DFT results

α-aluminum oxide [R-3c], niobium dopant on an aluminum site, q = -1, spin state 2S = 3 | PBEsol (partly with r²SCAN force constants) + T-matrix (remark: not checked against measurements; the defect's scattering is probably a little low; a charged defect's resonance can depend on the cell's size; leaves out scattering by the defect's spin or reorientation) | lowest resonant phonon-scattering frequency (sharp or broad, from the scattering phase shifts) 4.6 THz
bixbyite indium(III) oxide, copper dopant on an indium site, S6 site of the In sublattice, net charge +2 | r²SCAN + T-matrix (remark: not checked against measurements; the defect's scattering is probably a little low; a charged defect's resonance can depend on the cell's size; sensitive to a small gap between the defect's levels) | lowest resonant phonon-scattering frequency (sharp or broad, from the scattering phase shifts) 4.6 THz
beta-silicon carbide, platinum dopant on a carbon site, electrically neutral | r²SCAN + T-matrix (remark: not checked against measurements) | lowest resonant phonon-scattering frequency (sharp or broad, from the scattering phase shifts) 3.1 THz
BN [F-43m], As on N's site, neutral | PBEsol (partly with r²SCAN force constants) + T-matrix (remark: not checked against measurements) | lowest resonant phonon-scattering frequency (sharp or broad, from the scattering phase shifts) 8.3 THz
aluminum nitride (AlN), titanium interstitial, q = +2, spin state 2S = 2 | PBEsol (partly with r²SCAN force constants) + T-matrix (remark: not checked against measurements; the defect's scattering is probably a little low; a charged defect's resonance can depend on the cell's size; leaves out scattering by the defect's spin or reorientation) | lowest resonant phonon-scattering frequency (sharp or broad, from the scattering phase shifts) 4.2 THz
indium gallium zinc oxide (ZnInGaO4) [R3m], boron dopant on an indium site, q=+3, 1 unpaired electron, B off its site, ordered cell | HSE06 (partly with r²SCAN force constants) + T-matrix (remark: not checked against measurements; the defect's scattering is probably a little low; a charged defect's resonance can depend on the cell's size; leaves out scattering by the defect's spin or reorientation; the real, disordered material conducts heat much less well) | lowest resonant phonon-scattering frequency (sharp or broad, from the scattering phase shifts) 2.2 THz
C [Fd-3m], W on C's site, charge +1, 1 unpaired electron | HSE06 (partly with r²SCAN force constants) + T-matrix (remark: not checked against measurements; leaves out scattering by the defect's spin or reorientation; rough, as its electronic state depends on the k-points; the force constants are rough) | lowest resonant phonon-scattering frequency (sharp or broad, from the scattering phase shifts) 3.5 THz
β-gallium(III) oxide, iron dopant on a gallium site, octahedral Ga site, charge state +1, 2 unpaired electrons | r²SCAN + T-matrix (remark: not checked against measurements; the defect's scattering is probably a little low; a charged defect's resonance can depend on the cell's size; leaves out scattering by the defect's spin or reorientation; the change in the bonds probably reaches beyond the atoms calculated) | lowest resonant phonon-scattering frequency (sharp or broad, from the scattering phase shifts) 5.1 THz
beta-silicon nitride, antimony dopant on a silicon site, q = -1, off-site relaxation to a geometry resembling Sb_i + neighboring vacancy | HSE06 (partly with r²SCAN force constants) + T-matrix (remark: not checked against measurements; the defect's scattering is probably a little low; a charged defect's resonance can depend on the cell's size; this method makes the pure crystal's conductivity far too high) | lowest resonant phonon-scattering frequency (sharp or broad, from the scattering phase shifts) 3.3 THz
rutile stannic oxide, gallium dopant on a tin site, in the q = +1 charge state | PBEsol (partly with r²SCAN force constants) + T-matrix (remark: not checked against measurements; the defect's scattering is probably a little low; a charged defect's resonance can depend on the cell's size) | lowest resonant phonon-scattering frequency (sharp or broad, from the scattering phase shifts) 4.0 THz
silicon (Si), substitutional vanadium, q = -1, spin state 2S = 2 | HSE06 (partly with r²SCAN force constants) + T-matrix (remark: not checked against measurements; leaves out scattering by the defect's spin or reorientation; from a small supercell, whose images affect the defect strongly) | lowest resonant phonon-scattering frequency (sharp or broad, from the scattering phase shifts) 3.0 THz
zinc-blende BP [F-43m], interstitial Mo, neutral | r²SCAN + T-matrix (remark: not checked against measurements; rough, as an atom is too loosely held to be harmonic) | lowest resonant phonon-scattering frequency (sharp or broad, from the scattering phase shifts) 2.3 THz
monoclinic hafnia [P2_1/c], copper interstitial, in the q = +1 charge state | PBEsol (partly with r²SCAN force constants) + T-matrix (remark: not checked against measurements; the defect's scattering is probably a little low; a charged defect's resonance can depend on the cell's size; the host's anharmonic force constants fit less well than usual) | lowest resonant phonon-scattering frequency (sharp or broad, from the scattering phase shifts) 1.6 THz
bromellite (beryllia), phosphorus dopant on a beryllium site, in the q = +3 charge state | PBEsol (partly with r²SCAN force constants) + T-matrix (remark: not checked against measurements; the defect's scattering is probably a little low; a charged defect's resonance can depend on the cell's size; from a small supercell, whose images affect the defect strongly; the force constants are rough) | lowest resonant phonon-scattering frequency (sharp or broad, from the scattering phase shifts) 8.0 THz